First-principles data

compound; space group; case; theory; formation energy per atom [eV/atom]
Cr2AlNa3O6; C2/m; -; r2SCAN+U; -2.46
NbKI3Br3; R3m; -; r2SCAN+rVV10; -0.98
ScVCrH7; Cmcm; -; r2SCAN; -0.27
SnNiMg; P42/mnm; -; r2SCAN; -0.21
TiScSb; I4/mmm; -; PBE; -0.69
RuNi3Na2O8; C2/m; -; r2SCAN+U; -1.25
Mo2Ta2O11; R-3m; -; r2SCAN+D4; -2.58
Ti2NbBr6; P-1; no spin; r2SCAN+D4; -1.22
(C4H6O4)(Br2); P-1; -; r2SCAN+D4; -0.51
Mo2KO6; P4/m; -; r2SCAN+U; -2.04
Al5Ni2Lu; Immm; -; PBE; -0.53
In2Ba3O5F2; I4/mmm; -; r2SCAN; -2.79
Sr2Au3Cd; Cm; -; r2SCAN; -0.71
Hf2IrTe2; R-3m; -; r2SCAN+rVV10; -0.71
MnCuF5; P-1; -; r2SCAN; -2.38
Cs2P4S11; C2; -; r2SCAN+rVV10; -0.57
LaLiTe2; Fm-3m; -; PBE; -1.21
NbBiBa2N2; P21/m; -; r2SCAN+rVV10; -1.13
Ni6SeO8; Fm-3m; -; r2SCAN+U; -1.01
Cu2Sr; P6/mmm; -; r2SCAN; -0.03
LaCaH5; P3m1; -; r2SCANh; -0.57
K2SrTa2O7; I4/mmm; -; r2SCAN+rVV10; -3.06
Al2LiNaTe4; I4; -; HSEsol; -0.77
CmHfTa3C5; P21/m; -; r2SCAN; -0.71